DFT results

hafnium–ligand bond scission Hf(N(CH₃)₂)(NH)* → Hf(NH)* + N(CH₃)₂* on Hf/N-terminated HfN(100) by harmonic transition-state theory on rev-vdW-DF2 (remark: this method missed its lab check on barriers; the program warned about an electronic state) -> log10(kf/s⁻¹) at 200 °C -0.7, log10(kf/s⁻¹) at 300 °C 1.6, log10(kf/s⁻¹) at 400 °C 3.3, log10 of the reverse rate constant in s⁻¹ at 300 °C, per site at unit coverages 9.0
the reaction CHCHCHC* + O* → CCHCHC* + OH* on Rh(211) by harmonic transition-state theory on RPBE//rev-vdW-DF2 -> base-10 logarithm of the per-site forward rate constant in s⁻¹ at 200 °C and unit coverages 0.1, base-10 logarithm of the per-site forward rate constant in s⁻¹ at 300 °C and unit coverages 2.4, base-10 logarithm of the per-site forward rate constant in s⁻¹ at 400 °C and unit coverages 4.0, log10 of the reverse rate constant in s⁻¹ at 300 °C, per site at unit coverages 0.9
gas-phase dissociative electron attachment e⁻ + Rh(MeCp)(CO)2 → Rh(MeCp)(CO)⁻ + CO by PBE0-D3(BJ)//ωB97X-D3(BJ) (remark: not checked against measurements) -> thermochemical threshold at 0 K 0.98 eV
vacuum-separated HfO₂ (001) slab containing 8 cation layers and constructed from the monoclinic structure (space group P21/c), with 2 adsorbed H₂O per face in a 26 Å² surface unit cell by one-shot HSE06 on r2SCAN+rVV10 orbitals and geometries (remark: not checked against measurements) -> energy above the monoclinic bulk (space group P21/c), with H₂O referenced to the free molecule at 0 K 7.1 meV per cation
gas-phase ligand exchange between MoF₆ and Si₂H₆ to form MoHF₅ and SiH₃SiH₂F by transition-state theory with Eckart tunneling on PW6B95-D3(BJ)//ωB97X-D3(BJ) (remark: not checked against measurements) -> common logarithm of the high-pressure limiting rate coefficient in cm³ molecule⁻¹ s⁻¹ at 100 °C -25.4, common logarithm of the high-pressure limiting rate coefficient in cm³ molecule⁻¹ s⁻¹ at 200 °C -23.0, common logarithm of the high-pressure limiting rate coefficient in cm³ molecule⁻¹ s⁻¹ at 300 °C -21.4, common logarithm of the high-pressure limiting rate coefficient in cm³ molecule⁻¹ s⁻¹ at 400 °C -20.2
gas-phase ion-pair formation e⁻ + MoCp2F → MoCp2⁺ + F⁻ + e⁻ by ωB97M-V//ωB97X-D3(BJ) (remark: not checked against measurements) -> thermochemical threshold at 0 K 7.01 eV
conversion of the ring species cyclo[C(CH₃)CH₂CH₂CHCHCH]* to cyclo[C(CH₃)CH₂CHCHCHCH]* with release of H* onto Mo(110) by harmonic transition-state theory on optB88-vdW//rev-vdW-DF2 (remark: the same calculation in rev-vdW-DF2 missed its lab check on barriers) -> log10(kf/s⁻¹) at 200 °C 11.5, log10(kf/s⁻¹) at 300 °C 11.9, log10(kf/s⁻¹) at 400 °C 12.1, log10 of the reverse rate constant in s⁻¹ at 300 °C, per site at unit coverages 5.8, log10 of the reaction probability per gas-surface collision at 300 °C 0.0
P21/c Hf₀.₅Zr₀.₅O₂ with 3.12% of the cations replaced by Ti, unstressed, disorder represented by a single Zr₁₆Hf₁₅TiO₆₄ quasirandom cell by r2SCAN+rVV10 -> mean Born dynamical charge of Ti 5.11 e, mean Born dynamical charge of Hf 5.20 e, mean Born dynamical charge of Zr 5.27 e, mean Born dynamical charge of O -2.62 e
bare (0001) face of ruthenium, reaction [C2H3O2]* + HfCl4 → Cl* + [C2H3O2]HfCl3* at a full inhibitor layer of acetic acid (bound by AcOH → C2H3O2* + ½ H2; 7.6 per nm²), lateral cell area 1.57 nm², under 10 Pa of gas by transition-state theory on r2SCAN+rVV10 (remark: not checked against measurements; a chelated product may be lower; a product has no bond to the surface, and might desorb; with estimated vibrations) -> log10 of the back-reaction rate constant in s⁻¹ at 250 °C -3.6
low-density a-InGaZnO₄ (ρ = 4.75 g/cm³), O atom (bonded to 1 In and 2 Ga; 2.80 Å from the defect) at an O vacancy holding one H (charge +1; as H on metal; the missing O was bonded to 2 In and 1 Ga; nearest metals Ga at 1.8 Å, In at 2.3 Å, In at 2.7 Å, Zn at 3.2 Å and In at 3.5 Å) by HSE06 on r2SCAN geometries (remark: such values missed their lab check; a learned potential made the glass) -> ¹⁷O quadrupolar coupling constant C_Q 5.74 MHz
gaseous MoCp(CO)2(NO), name: dicarbonyl(cyclopentadienyl)(nitrosyl)molybdenum by ωB97X-D3(BJ) -> ∠Cp–Mo–N 131 degrees
Ru atom dissolved interstitially in amorphous Hf₂Si₂O₅N₂, most stable site in each amorphous cell, cell-averaged by r2SCAN+rVV10 on r2SCAN geometries (remark: not checked against measurements; a learned potential made the glass) -> transition level (+3/+4) above Ev 0.15 eV, triple donor level (+2/+3) above Ev 0.67 eV, double donor level (+1/+2) above Ev 1.38 eV
V_O with 2 added F near the a-HfO₂/a-InGa₃Zn₂O₈ interface, 2.0 Å deep in a-HfO₂, measured from interface 1 by r²SCAN (remark: one site in one model; a metastable level in HSE06; the glass itself may hold the carrier; the same calculation in HSE06 missed its lab check) -> defect level (+1/0) above EV of a-InGa₃Zn₂O₈ 0.65 eV
ZnO, K substituting for Zn by HSE06 (remark: the host's gap may be too narrow; not checked against measurements) -> acceptor level (−1/0) above Ev 0.28 eV, acceptor level (−1/0) below Ec 2.27 eV
the reaction SiFI* → SiI* + F* on Si-terminated C49-TiSi2(021) (axes a < c < b) by RPBE//rev-vdW-DF2 (remark: not checked against measurements) -> energy change of the surface reaction, each species adsorbed on its own -0.17 eV
Langmuir–Hinshelwood step cyclo[CCH₂CH₂CHCH(O)CH₂CH₂CH](a) + O(a) → cyclo[CCCH₂CH₂CH(O)CHCH₂CH₂](a) + OH(a) over Ir(211) by RPBE//rev-vdW-DF2 (remark: not checked against measurements) -> energy change of the surface reaction, each species adsorbed on its own -0.14 eV
otherwise H-covered Si(001)-2×1, band of the Si-Si stretch of SiH3 bonded to Si (mixed with the motion of the slab's own bonds; one mode per cell) at the reacting site after the step Si2H6(g) → Si2H5* + H* (at the two atoms of one dimer (bare Si and bare Si)), 2.4 nm² cell by rev-vdW-DF2 (remark: not checked against measurements; the product may have lower forms) -> IR band intensity per simulation cell (electric field along the surface normal) 0.0 km/mol
gas-phase dissociative electron attachment e⁻ + SiCl3(OSiMe3) → SiCl3⁻ + OSiMe3 by B2GP-PLYP-D3(BJ)//ωB97X-D3(BJ) (remark: not checked against measurements) -> thermochemical threshold at 0 K 3.09 eV
gaseous RhH(OAc)2, name: bis(acetato)hydridorhodium by ωB97M-V without VV10//ωB97X-D3(BJ) (remark: not checked against measurements) -> mean static electronic polarizability volume α′ 14.3 Å³
Ga₂O₃ in the amorphous phase, O atom (bonded to 3 Ga; 3.60 Å from the defect) at interstitial H (charge +1; as a hydroxyl; nearest metals Ga at 2.4 Å, Ga at 2.5 Å, Ga at 2.8 Å, Ga at 3.3 Å and Ga at 3.3 Å) by HSE06 on r2SCAN geometries (remark: such values missed their lab check; a learned potential made the glass; includes a lasting rearrangement of the glass) -> ¹⁷O quadrupolar coupling constant C_Q 5.57 MHz
aqueous complexation reaction [Ru(H₂O)₆]3+ + N₂H₄ = [Ru(N₂H₄)(H₂O)₅]3+ + H₂O, ligand, in any protonation state: hydrazine by ωB97M-V/SMD//B3LYP-D4 with 12 explicit outer waters (remark: this method missed its lab check; the method's mean absolute error on like measurements is 1.8 log units) -> decadic logarithm of the complexation constant at 25 °C 7.9, standard-state reaction Gibbs free energy (25 °C) -45.2 kJ mol⁻¹
amorphous SiO2 with 4.1 OH per nm², reaction [C4H9O3P]H* + Mo(NtBu)2(NMe2)2 → [C4H9O3P]Mo(NtBu)2(NMe2)* + HNMe2 (Mo(NtBu)2(NMe2)2 = bis(tert-butylimido)bis(dimethylamido)molybdenum) at a full inhibitor layer of butylphosphonic acid (bound by BuPO3H2 + OH* → PC4H10O3* + H2O; 3.4 per nm²), less one molecule per cell,, 1.45 nm² cell, gas at 10 Pa by transition-state theory on optB88-vdW//r2SCAN+rVV10 (remark: not checked against measurements; a chelated product may be lower; one patch of a glass that a learned potential made; the slab has a lower form; with estimated vibrations) -> Arrhenius desorption energy E_des of the gaseous product, T = 250 °C 1.33 eV, log10(k_des/s⁻¹) of the gaseous product at 250 °C 6.7
an isolated pair of neutral S and Te atoms, lowest electronic state found, positive if the Te end is positive by scalar-relativistic r2SCAN -> dipole moment with the atoms 1.3 Å apart -0.50 D, dipole moment with the atoms 1.4 Å apart -0.38 D, dipole moment with the atoms 1.5 Å apart -0.15 D, dipole moment with the atoms 1.6 Å apart 0.12 D, dipole moment with the atoms 1.8 Å apart 0.68 D, dipole moment with the atoms 2 Å apart 1.14 D
W₅Si₃ (pentatungsten trisilicide) (I4/mcm), anti-site disordering, LRO parameter 0.76, ordered = 1, random = 0, no phonons, orientation-averaged by PBEsol + Kubo-Greenwood (remark: not checked against measurements; spin-orbit coupling, which is left out, would probably raise it) -> ρ_res 147 μΩ cm
monoclinic (P21/c) ZrO2 with Nb on 12.5% of the cation sites and compensating vacancies on 3.12% of the cation sites, stress-free, one quasi-random Zr27Nb4O64 cell by r²SCAN (remark: not checked against measurements) -> energy above the polar orthorhombic phase (Pca2_1) -57.4 meV per formula unit
the reaction CH3C(O)CHC(O)CH2O* → CH3C(O)CHC(CH2)O* + O* on Cu(111) by rev-vdW-DF2 (remark: this method missed its lab check) -> energy barrier for the surface reaction from the adsorbed initial state 0.96 eV
amorphous In-Ga oxide (In:Ga = 1:5), O atom (bonded to 2 In and 2 Ga at 1.89 to 2.26 Å), defect-free, quenched sample 2 by r2SCAN with semicore states (remark: such values missed their lab check; a learned potential made the glass) -> ¹⁷O quadrupolar coupling constant C_Q -2.24 MHz
cluster of 5 Pd atoms on the bare TiN(100) surface, energetically best mounded or standing shape by r2SCAN+rVV10 -> shortest Pd-Pd distance in the cluster 2.67 angstrom, shortest bond length to surface N 2.04 angstrom, Σq_Bader over the cluster atoms -1.00 e, net spin magnetization of the cluster by Hirshfeld partitioning 0.0 μB, adhesion energy relative to the free cluster frozen in its supported geometry (positive = bound) 8.31 eV
D022 Al₃Hf, structure optimized with r2SCAN by r2SCAN+SOC + Boltzmann transport with a constant mean free path (remark: the same calculation in r2SCAN missed its lab check; a component's sign depends on the scattering that is assumed) -> ordinary Hall coefficient for B ∥ a and ωcτ ≪ 1 at 295 K (RH < 0 for electrons) 2.25 ×10⁻¹⁰ m³/C, low-field ordinary Hall coefficient RH at 295 K for B ∥ c 2.66 ×10⁻¹⁰ m³/C, ordinary RH at 295 K (low-field limit, directional average, negative if electron-like) 2.39 ×10⁻¹⁰ m³/C
3C-carborundum, Si-site W (W_Si), lowest-energy structure taken separately for each charge by HSE06 (remark: not checked against measurements) -> principal value of the isotropic elastic dipole tensor, P, for q = 0 (positive = expansive) 11.5 eV
the reaction W(CH3)* → W(CH2)* + H* on W(110) by r2SCAN+rVV10//rev-vdW-DF2 (remark: the same calculation in rev-vdW-DF2 missed its lab check) -> energy barrier for the surface reaction from the adsorbed initial state 0.47 eV
YRhGe (yttrium rhodium germanide) (Pnma), structure optimized with r2SCAN, axes chosen so that c > a > b by LAK + Boltzmann transport with a constant mean free path (remark: not checked against measurements) -> transverse orbital magnetoresistance Δρ/ρ at Bλ = 100 T nm (averaged over three axes) 0.63 %, transverse orbital magnetoresistance Δρ/ρ at Bλ = 1000 T nm (averaged over three axes) 22 %, longitudinal orbital MR ratio [ρ(B) − ρ(0)]/ρ(0) at Bℓ = 100 T nm, three-axis mean 0.30 %, longitudinal orbital MR ratio [ρ(B) − ρ(0)]/ρ(0) at Bℓ = 1000 T nm, three-axis mean 10 %